First-principles data

1. diamond-cubic germanium [Fd3̄m, No. 227], under biaxial strain of +1.5% in the (001) plane: PW91 (remark: doubtful) density of electronic states g(E) within roughly 0.2 eV on either side of the Fermi level 0.036 states/eV per atom